β-Si3N4(0001) with 6.0 NH2 and 6.0 NH per nm², surface N atom (bonded to 2 H and Si, and to Hf of the adsorbate; donating 2 H bonds to N; level with the adsorbate-free surface's top heavy atom; one of 2 alike) beside the adsorbed product of the step Hf-N-H* + AlMe3 → Hf-N-AlMe2* + CH4 (earlier: HfCl4 binds at N-H and loses Cl as HCl, then NH3 replaces the grafted group's Cl with NH2, releasing HCl (three times)), coverage 0.67 per nm² by PBEsol ΔSCF on r2SCAN+rVV10 geometries (remark: its lab check passed, but had no case like this; the product may have lower forms) => core-level N 1s binding energy (from the vacuum level of the adsorbate-free surface, calibrated to one measured line) 401.90 eV, core-level N 1s binding-energy shift (relative to the substrate's own line) 1.34 eV
AlBr2Cl adsorbed on the Al-terminated Al3Ta(110) surface by RPBE//rev-vdW-DF2 (remark: the same calculation in rev-vdW-DF2 missed its lab check) => adsorption energy (negative if bound) -1.48 eV, formation energy (against Al(s), HBr(g), HCl(g) and H2(g)) -4.38 eV
amorphous HfO2 with 6.7 OH per 100 Å² of surface, tetrakis(tert-butoxo)hafnium adsorbed on a full inhibitor layer of trimethoxy(propyl)silane (bound by Si(nPr)(OMe)3 + H* → SiC5H13O2* + CH4O; 2.5 per nm²), A = 1.19 nm², P = 10 Pa by transition-state theory on rev-vdW-DF2//r2SCAN+rVV10 (remark: not checked against measurements; crowded by its periodic images; one patch of a glass that a learned potential made; with estimated vibrations) => log10 of the equilibrium fractional coverage by the intact molecule, ignoring reactions (250 °C) -10.1
single V atom on freestanding 1H-MoS2 monolayer with an S divacancy formed by removing the top and bottom S atoms of one column, at the saddle point for penetration through the sheet by r2SCAN+rVV10 => distance from the sheet's mid-plane 0.00 Å, Bader charge of V 1.12 e, Hirshfeld moment of V 0.49 μB, net spin moment 1 μB, shortest V-Mo distance 2.07 Å, shortest V-S distance 2.21 Å